Computed values

r2SCAN ΔSCF on r2SCAN+rVV10 geometries run on clean (100) surface of germanium with p(2×2) ordering of buckled dimers, N atom (in C2H6N; bonded to 2 C, and to Ge of the surface) of reacted Ta(NMe2)5 (split into C8H24N4Ta (on Ge) and C2H6N (on Ge)), adsorbate coverage of 0.78 per nm² (remark: not checked against measurements; other products may be lower) finished: N 1s core-level shift vs. N bonded to 2 C and Ta in gas-phase Ta(NMe2)5, averaged over 5 such atoms = -0.35 eV, initial-state contribution to the N 1s core-level binding-energy shift relative to N bonded to 2 C and Ta in gaseous Ta(NMe2)5, averaged over 5 such atoms = 1.19 eV, final-state effect in the N 1s core-level binding energy shift with respect to N coordinated to 2 C and Ta in gas-phase PDMAT, averaged over 5 such atoms = -1.54 eV
r2SCAN run on bixbyite yttrium sesquioxide, complex of silicon substituting for yttrium and aluminum substituting for yttrium, Q = +1 e, one Y site with CN = 6, d(Y–O) = 2.28 Å, the other with CN = 6, d(Y–O) = 2.25–2.33 Å (remark: such values missed their lab check, which had only other elements) finished: Y 3d binding energy shift relative to defect-free bulk in the initial-state approximation (single atom 5.2 Å from the defect centre) = 0.63 eV, Y 3d binding energy shift relative to defect-free bulk in the initial-state approximation (single atom 5.3 Å from the defect centre) = 0.15 eV
rev-vdW-DF2 run on decomposition of surface-bound CH3CH(CH3)OH to surface-bound CH3C(CH3)OH and H on Rh(111) with 3.0 coadsorbed CH2CHCH2 per nm², simulation cell of 1.01 nm² in the surface plane finished: C-H bond length in the transition state (breaking bond) = 1.54 Å, magnitude of the imaginary vibrational wavenumber at the saddle point, slab kept rigid = 801 cm⁻¹, total net Bader charge of the adsorbed species in the TS geometry = -0.01 e, ZPE(TS) − ZPE(reactant state) = -0.15 eV
RPBE//r2SCAN+rVV10 run on otherwise H-covered Si(001)-2×1, reaction GeCl4(g) → GeCl3* + Cl* (dissociative adsorption) at neighbouring atoms of two dimers in one row (bare Si and bare Si), 2.36 nm² cell (remark: r2SCAN+rVV10 missed its lab check on barriers; a lower path may exist) finished: forward reaction barrier from the adsorbed state = 0.43 eV, TS energy vs. separated reactants = 0.65 eV, ΔE‡_rev = 3.08 eV, max(Ej − Ei) over all states i and later states j of the reaction path = 0.65 eV
rev-vdW-DF2 run on cyclo[CCCHCH(O)CHCH]* → cyclo[CCCHCCH(O)CH]* + H* on Ir(100) (remark: this method missed its lab check) finished: forward barrier Ea,fwd, referenced to the adsorbed reactant = 1.40 eV
r2SCAN with half a core hole run on amorphous In-Ga-Zn oxide (In:Ga:Zn = 1:3:2), O atom (neighbours Ga at 1.93 Å (which has 3 O), Ga at 1.97 Å (4 O), Zn at 2.10 Å (5 O), In at 2.27 Å (5 O); 2.87 Å from the defect) at an O vacancy (charge 0; the missing O was bonded to 2 Ga and 1 Zn; nearest metals Ga at 1.5 Å, Ga at 1.5 Å, Zn at 2.0 Å, Ga at 2.9 Å and Zn at 3.5 Å), 1 eV broadening, energy scale calibrated to ZnO's measured peak (remark: not checked against measurements; a learned potential made the glass) finished: X-ray absorption cross-section σ at O K-edge peak 1 of 3 = 0.90 Mb, O K-edge XAS peak cross-section (peak 2 of 3) = 1.24 Mb, σ_peak (O K-edge XAS, peak 3 of 3) = 1.21 Mb
r2SCAN+rVV10 with HSE06 band edges run on rock-salt lead monoselenide in Fm-3m, #225, hydrogen substituting for selenium, using elemental reference phases for the atomic chemical potentials (remark: not checked against measurements) finished: midgap formation energy = 2.45 eV, stable charge state q at midgap EF = 1 e
LDA + Kubo-Greenwood on PBEsol geometries run on cubic molybdenum (Mo) in Im-3m, #229, random distribution of Hf on the Mo sublattice, mean over directions with stationary atoms, 3.0 defects for every 100 sites of the host lattice finished: residual (zero-temperature) resistivity = 3.8 μΩ-cm, specific residual resistivity of the defects ρ0/c = 1.3 μΩ cm per % of sites
r2SCAN run on amorphous gallium-zinc oxide (2:1 Ga:Zn), Ga atom (bonded to 4 O; 3.83 Å from the defect) at interstitial H (charge -1; as H on metal; nearest metals Ga at 1.5 Å, Ga at 2.5 Å, Ga at 2.8 Å, Ga at 3.0 Å and Ga at 3.1 Å) (remark: not checked against measurements; a learned potential made the glass; usually not the lowest form at this charge; without the cell's charged background, about 0.2 eV higher per unit of positive charge; with the core hole its sign may differ) finished: initial-state Ga 1s binding energy relative to the average for gallium in the defect-free film = 0.09 eV, initial-state contribution to the Ga 1s binding energy shift, referenced to the same atom with no defect present = 0.05 eV
RPBE//rev-vdW-DF2 run on TaH3Cp2 adsorbed on N-terminated ε-TaN(10-11) (remark: the same calculation in rev-vdW-DF2 missed its lab check on binding energies; an adsorbate's ring lies on the surface, and has nearly left its metal) finished: harmonic free energy of adsorption at 10 Pa and 200 °C = -0.03 eV, harmonic free energy of adsorption at 10 Pa and 300 °C = 0.27 eV, harmonic free energy of adsorption at 10 Pa and 400 °C = 0.56 eV
PBEsol on HSE06 geometries run on ferroelectric orthorhombic hafnium(IV) oxide, complex of tantalum substituting for hafnium and magnesium substituting for hafnium, charge 0, spin 1/2, about C1 symmetry, nucleus: Mg with 7 O at 2.10 to 2.44 Å, part of the defect, 2.1 Å from the atom with the most spin (remark: this charge is never the stable one; the electron may be partly the host's own) finished: CQ(²⁵Mg) = 8.37 MHz, local spin population from Voronoi analysis = -0.004 electrons
harmonic transition-state theory on RPBE//rev-vdW-DF2 run on reaction Ru(C6H6)(chd)* + O* → Ru(cyclo[CCHCHCHCHCH])(chd)* + OH* on Ru(10-11), chd: 1,3-cyclohexadiene finished: log10 of the forward rate constant in s⁻¹ at 200 °C, per site at unit coverages = -0.8, log10 of the forward rate constant in s⁻¹ at 300 °C, per site at unit coverages = 1.7, log10 of the forward rate constant in s⁻¹ at 400 °C, per site at unit coverages = 3.5
RPBE on r2SCAN geometries run on substitutional germanium on an ruthenium site in a-Ru50Zr50, mean value over the sites sampled (remark: not checked against measurements; a learned potential made the glass; sites were chosen for an easy hop of the host's atom) finished: vacancy binding energy, Eb, with a neighbouring Ru vacancy (positive if attractive) = 0.09 eV, ΔE‡ for the hop into a neighboring Ru vacancy = 1.08 eV
TASK run on oxygen interstitial (O_i) in the vicinity of the bixbyite In2O3(001)–amorphous Al2O3 interface, 2.7 Å into the amorphous Al2O3 from interface 2, bonded to 1 Al + 1 In + 1 O at charge +2, bonded to 3 Al at charge -2 (remark: one site in one model; shallow levels aren't counted; the defect moves or rebonds away from this site; its depth differs with its charge) finished: lowest-energy charge state when the Fermi level lies at the valence band edge of bixbyite In2O3 = 2 e, net charge of the most stable defect state when EF coincides with EC of bixbyite In2O3 = -2 e
rev-vdW-DF2 run on a single Au adatom on bare monoclinic ZrO2(-111) (remark: the same calculation in r2SCAN+rVV10 missed its lab check on metal adatoms) finished: adatom adsorption energy, E_ads = E(slab+atom) − E(slab) − E(atom) = -1.097 eV
r2SCAN (VASP) run on Ag in Fm-3m, Ga on Ag's site at the coherent twin boundary on (111) finished: relaxation volume far from the fault = -6.7 Å3
PBEsol ΔSCF on HSE06 geometries run on slab of Al0.25Ga0.75N with Si3N4-covered polar faces, Ga atom (bonded to 3 N at 1.99 to 2.03 Å and 1 Si at 2.53 Å; 0.0 Å from the defect's centre; 0.5 Å into the Al0.25Ga0.75N from the interface at the metal face (0001) of Al0.25Ga0.75N) at a Ga dangling bond (backed by three N) (charge -1; 0.5 Å into the Al0.25Ga0.75N from the interface at the metal face (0001) of Al0.25Ga0.75N) in a stack (remark: atoms' shifts narrowly missed their lab check; one small model of the interface; the defect has rebonded away from its first site) finished: Ga 2p binding energy shift referenced to the average in the interior of defect-free Al0.25Ga0.75N = -0.49 eV, Ga 2p core-level shift in the initial-state approximation, relative to the average for atoms inside the Al0.25Ga0.75N in the absence of the defect = -0.30 eV, screening contribution to the Ga 2p core-level shift, referenced to the average inside the Al0.25Ga0.75N without the defect = -0.19 eV
r2SCAN run on hexagonal gallium mononitride (GaN) in P63mc, #186, substitutional Ge on the Ga site at a perfect basal ⟨a⟩ screw dislocation, Burgers vector 1/3⟨11-20⟩, line along ⟨11-20⟩, core structure: shuffle set, in the middle of a six-membered ring, one defect per 12.7 Å of line (remark: this method missed its lab check in Si) finished: segregation energy to the dislocation with EF at VBM + 0.16 eV, sign chosen so that positive means attraction = 0.10 eV, segregation energy to the dislocation with EF at VBM + 2.15 eV, sign chosen so that positive means attraction = 0.23 eV
DD-PBE0 on HSE06 geometries run on 4H-carborundum, complex of titanium substituting for silicon and silicon on the carbon site, 4H polytype, charge +3, spin 1/2, on the quasi-cubic site of C and the quasi-cubic site of Si, about Cs symmetry, nucleus: Si with 4 C at 1.81 to 1.93 Å, 1 Ti at 2.29 Å and 3 Si at 2.41 to 2.45 Å, part of the defect, 2.29 Å from the atom with the most spin (remark: the ground state is unsure) finished: local spin population from Voronoi analysis = 0.003 electrons
B3LYP-D4/C-PCM with no outer waters run on uncharged aqueous species [Pt(C2H8N2)(OH)4], octahedral, singlet, ligand bound by 2 amine N; ligand, in any protonation state: ethylenediamine finished: bond length d(Pt–N) to the amine donor = 2.076 Å, d_min(Pt–OH) = 2.004 Å, longest Pt–OH bond length = 2.024 Å
DD-r2SCAN run on α-aluminum(III) oxide in R-3c, #167, tungsten substituting for aluminum, total spin moment of 3 μB in the 0 charge state and 2 μB in the -1 charge state (remark: a lower state was found; such barriers missed their lab check, and real ones can be far lower) finished: ΔEb for electron capture, q = 0 (classical, from potential energy curves along the configuration coordinate) = 0.08 eV, Marcus barrier for conduction-band electron capture by the 0 charge state = 0.04 eV
G0W0@ωB97X-D3(BJ)//ωB97X-D3(BJ) run on gaseous AlCl2(NiPr2), name: dichloro(diisopropylamido)aluminium (remark: not checked against measurements) finished: EB of occupied level 14 (numbered from the HOMO, degenerate levels grouped) = 15.1 eV, EB of occupied level 15 (numbered from the HOMO, degenerate levels grouped) = 15.9 eV, EB of occupied level 16 (numbered from the HOMO, degenerate levels grouped) = 16.8 eV, EB of occupied level 17 (numbered from the HOMO, degenerate levels grouped) = 18.5 eV, EB of occupied level 18 (numbered from the HOMO, degenerate levels grouped) = 20.0 eV, EB of occupied level 19 (numbered from the HOMO, degenerate levels grouped) = 22.5 eV
PBEsol ΔSCF on r2SCAN+rVV10 geometries run on am-SiO2 with a surface OH concentration of 4.1 per nm², Nb atom (in Cl3Nb; bonded to 3 Cl, and to 2 O of the surface) of the adsorbed product of the step O-H* + O-NbCl4* → (O)2NbCl3* + HCl (earlier: NbCl5 binds at O-H and loses Cl as HCl), adsorbate coverage of 0.69 per nm² (remark: its lab check passed, but had no case like this; one small patch, and a learned potential made the glass; the surface is metastable, as it has a lower form; its calibration, in a metal, may not carry over; the product may have lower forms; less sure, as electrons probably drifted into a level that the hole pulls down; less sure for a transition metal in a compound) finished: EB(Nb 3d5/2) (adsorbate-free surface E_vac = 0, calibrated to one experimental line) = 213.52 eV
r2SCAN run on GaSb:Ca (F-43m, N_Ca = 5.5×10²⁰ cm⁻³, 3.12% of Ga sites), ordered array of neutral impurities with 3m local symmetry, at the pure host's r2SCAN+rVV10 lattice parameters (remark: another form is close in energy, and other methods may prefer it) finished: average linear lattice strain if the cell were allowed to relax = 0.132 %, Δa/a per unit doping concentration = 2.40 Å3